Calculated properties

| formula | system | functional | remark | result |
|---|---|---|---|---|
| Si(111) with a monolayer of H (one on each outermost Si atom) | etch step (*Si)3Si• + CHF3(g) → (*Si)3SiF + CHF2(g) (the dangling bond taking F from CHF3), simulation cell of 1.15 nm² | HSE06-D3(BJ)//r2SCAN+rVV10 | not checked against measurements | E_ads of the reactant (negative if bound) -0.14 eV; overall reaction energy (isolated reactants to isolated products) -0.22 eV; ΔE (separated reactants → adsorbed products) -0.34 eV; desorption energy of the gas-phase product 0.13 eV |
| α-cristobalite SiO2(101) surface with a single-silanol density of 4.9 nm⁻² | reaction O-SiMe3* + [AlMe2(OiPr)]2 → O-Al2Me3(OiPr)2* + SiMe4 (inhibitor's displacement; following O-H* + SiMe3(NMe2) → O-SiMe3* + HNMe2; the grafted Si is bonded to one O of the surface), A = 1.63 nm² per surface cell | rev-vdW-DF2//r2SCAN+rVV10 | not checked against measurements | reactant adsorption energy (negative if bound) -0.82 eV; reaction energy ΔE, separated reactants → separated products -0.89 eV; reaction energy for the lowest-energy site found, between separated reactants and separated products -0.99 eV; ΔE_rxn from the separated reactants to the adsorbed products, prior to desorption -1.16 eV; E_des of the gaseous product 0.28 eV |